Computed values

formula  space group  method  remark  energy of mixing from RbPt2Se3 and RbPt2S3 in the R-3m structure [meV/atom]
Rb2Pt4Se3S3  P1  LAK  doubtful: it includes the strain energy of another functional's geometry  3.872